Simulation summary

Formula, Space group, Case, Method, Result
rutile SnO2, -, -1% biaxial strain in the (001) plane, PBE+D3(BJ), strain energy Es 2.127 meV atom⁻¹; average of the two in-plane principal stresses (tension taken as positive) -2.737 GPa
YLu2F9, "P-3m1, trigonal", +3% uniaxial strain along [11-20], DFT-PBEsol, strain energy Es 4.176 meV atom⁻¹; σ_uniaxial (tensile > 0) 3.752 GPa
LaYAl2O6, "I-42m, tetragonal", "-4.5% uniaxial strain along [001], other dimensions held", MACE-MPA-0 (machine-learned potential), strain energy Es 26.82 meV atom⁻¹; σ_uniaxial (tensile > 0) -18.78 GPa
Hf3ZrO8, "Amm2, orthorhombic", +1.6% uniaxial strain along [100], PET-OMat-S (machine-learned potential), strain energy Es 1.939 meV atom⁻¹; σ_uniaxial (tensile > 0) 3.463 GPa